DFT results

HSE06 predicts that the (001) surface of YPSe3S in P-1 (terminated by Se over SeS, from the bulk band edges) has an ionization energy of 6.4 eV. HSE06 predicts that the (001) surface of GeTe2 in I-42d (terminated by a half-occupied layer of Ge over 2 Te, from the bulk band edges) has an ionization energy of 5.5 eV.